First-principles data

dissociative electron attachment to gas-phase AsO2H yielding O⁻ and As(O)H was studied in CCSD(T)//ωB97X-D3(BJ) (remark: not checked against measurements), where its thermochemical threshold at 0 K equals 2.27 eV.
Within B2GP-PLYP-D3(BJ)//ωB97X-D3(BJ), dissociative electron attachment to gas-phase NCl3 yielding Cl⁻ and NCl2 (remark: not checked against measurements) is found to have a thermochemical threshold at 0 K of -2.13 eV.
Within r2SCAN-D4//ωB97X-D3(BJ), dissociative ionization of gaseous WCl2Br3 into WCl2Br2 + Br⁺ + 2 e⁻ by electron impact (remark: not checked against measurements) is found to have a thermochemical threshold at 0 K of 14.06 eV.
Within r2SCAN-D4//ωB97X-D3(BJ), the gas-phase ion-pair formation e⁻ + PhNMe2 → Ph⁺ + NMe2⁻ + e⁻ (parent molecule: N,N-dimethylaniline) (remark: not checked against measurements) is found to have a thermochemical threshold at 0 K of 11.49 eV.
the gas-phase dissociative ionization e⁻ + Ti(OEt)3 → Ti(OEt)2⁺ + OEt + 2 e⁻ was studied in r2SCAN-D4//ωB97X-D3(BJ) (remark: not checked against measurements; a structure keeps a stray imaginary mode), where its thermochemical threshold at 0 K equals 10.70 eV.
dissociative ionization of gaseous SiOF2 into SiF2 + O⁺ + 2 e⁻ by electron impact was studied in B2GP-PLYP-D3(BJ)//ωB97X-D3(BJ) (remark: not checked against measurements), where its thermochemical threshold at 0 K equals 18.88 eV.
Within B2GP-PLYP-D3(BJ)//ωB97X-D3(BJ), the gas-phase dissociative electron attachment e⁻ + dmamp → (CH3)2NCH2C(CH3)2⁻ + O (parent molecule: 1-dimethylamino-2-methyl-2-propoxyl radical) (remark: not checked against measurements) is found to have a thermochemical threshold at 0 K of 3.63 eV.
Within B2GP-PLYP-D3(BJ)//ωB97X-D3(BJ), the gas-phase dissociative electron attachment e⁻ + BMe3(NMe3) → BMe2(NMe3) + CH3⁻ (remark: not checked against measurements) is found to have a thermochemical threshold at 0 K of 4.00 eV.
PF3⁻ formation from gaseous RhH(PF3)3 by electron-induced ion-pair dissociation, leaving RhH(PF3)2⁺ was studied in r2SCAN-D4//ωB97X-D3(BJ) (remark: not checked against measurements), where its thermochemical threshold at 0 K equals 10.04 eV.
Within PBE0-D3(BJ)//ωB97X-D3(BJ), the gas-phase dissociative ionization e⁻ + C2H3F → CHF=CH + H⁺ + 2 e⁻ (parent molecule: fluoroethylene) is found to have a thermochemical threshold at 0 K of 18.40 eV.
Within B2GP-PLYP-D3(BJ)//ωB97X-D3(BJ), the gas-phase dissociative ionization e⁻ + Zr(MeCp)2Me → Zr(MeCp)Me⁺ + MeCp + 2 e⁻ (remark: not checked against measurements) is found to have a thermochemical threshold at 0 K of 10.52 eV.
the gas-phase dissociative ionization e⁻ + CuCl(CNMe) → Cu(CNMe) + Cl⁺ + 2 e⁻ (CNMe: methyl isocyanide) was studied in CCSD(T)//ωB97X-D3(BJ) (remark: not checked against measurements), where its thermochemical threshold at 0 K equals 18.24 eV.
the electron-impact fragmentation of TiOF2 gas into the cation TiOF⁺ and the atomic anion F⁻ was studied in CCSD(T)//ωB97X-D3(BJ) (remark: not checked against measurements; some of this molecule's thresholds have a large triples correction), where its thermochemical threshold at 0 K equals 10.86 eV.
Within PBE0-D3(BJ)//ωB97X-D3(BJ), dissociative ionization of gaseous CHFCl2 into CFCl2 + H⁺ + 2 e⁻ by electron impact is found to have a thermochemical threshold at 0 K of 17.56 eV.
Within r2SCAN-D4//ωB97X-D3(BJ), dissociative ionization of gaseous AlCl(OH) by electron impact to give AlCl + OH⁺ + 2 e⁻ (remark: not checked against measurements) is found to have a thermochemical threshold at 0 K of 16.62 eV.
the gas-phase dissociative electron attachment e⁻ + CuCl(NMe3) → Cu(NMe3) + Cl⁻ was studied in ωB97M-V//ωB97X-D3(BJ) (remark: not checked against measurements), where its thermochemical threshold at 0 K equals 1.45 eV.